Computed values

Compound, Space group, Theory, Remark, Result
SrW2S6, "C2/m, #12", r²SCAN, -, mean distance from the S site to its 2 nearest neighbours 2.405 Å
Au3GaTe4, "I-42m, #121", r²SCAN, -, bulk modulus 59 GPa
MnP2, "P6/mmm, #191", LDA, not the ground state, computed band gap 0.00 eV
Gd2PdAl4Si2, "I4/mmm, #139", PET-OMat-S (machine-learned potential), -, lowest optical phonon at the zone centre (negative if imaginary) 75.89 cm⁻¹